SeOH2 [Pca21], at 6 GPa / TASK / calculated min. direct gap: 2.852 eV
Hf2ReMn3 [R-3m] / DFT (PBEsol) / lowest optical phonon frequency at Γ (imaginary shown as negative): 107.8 cm^-1